Computed values

* bixbyite indium oxide, O interstitial adjacent to a H interstitial (O$_{i}$–H$_{i}$), charge 0, spin 1/2, about C1 symmetry, nucleus: In with 6 O at 2.13 to 2.21 Å, 2.13 Å from the atom with the most spin: DD-PBE0 on HSE06 geometries (remark: this charge is never the stable one; the isotropic part lacks core polarization) indium-115 isotropic HFC constant -129 MHz, b(¹¹⁵In) (A∥ = a + 2b) 1.45 MHz